We ran r2SCAN+rVV10//rev-vdW-DF2 on the elementary step NH3* → NH2* + H* on CH-covered Ru(0001) with 9.8 preadsorbed CH per nm² (slab cell with a surface area of 1.02 nm²) (remark: the same calculation in rev-vdW-DF2 missed its lab check on clean surfaces' barriers; the barrier may be too high, as the path starts above the reactants' lowest state; any barrier to entering the layer is left out) and found that its ETS − E(gas-phase reactant) is 0.10 eV.

We ran rev-vdW-DF2 on MoOCl4(a) → MoOCl3(a) + Cl(a) on the Mo(110) surface with a preadsorbed chlorine density of 8.0 atoms/nm² (slab cell with a surface area of 1.12 nm²) (remark: this method missed its lab check on clean surfaces' barriers; the layer rearranges into a higher form than its reference, and a lower one may exist; any barrier to entering the layer is left out; only an estimate, as no saddle converged) and found that its ETS − E(gas-phase reactant) is -1.08 eV.

We ran RPBE//rev-vdW-DF2 on the reaction Rh(acac)(cod)* → Rh(cyclo[CH2CH2CHCHCH2CHCHCH])(acac)* + H* on Rh(111) precovered with 1.3 acac per nm² (1.57 nm² cell, acac: acetylacetonate, cod: 1,5-cyclooctadiene) (remark: any barrier to entering the layer is left out) and found that its ETS − E(gas-phase reactant) is 2.59 eV.

When the surface reaction CH3CH(CH3)OH_ads → CH3CH(CH3)O_ads + H_ads on Ir(111) with 11.6 × 10¹⁴ cm⁻² of preadsorbed F (slab cell with a surface area of 1.03 nm²) is calculated with rev-vdW-DF2 (remark: this method missed its lab check on clean surfaces' barriers; any barrier to entering the layer is left out), the ETS − E(gas-phase reactant) is -0.89 eV.